Simulation summary

cubic potassium boride KB6 [#221] was studied in r²SCAN, where its reflectance difference between polarizations at 800 nm equals 0 points.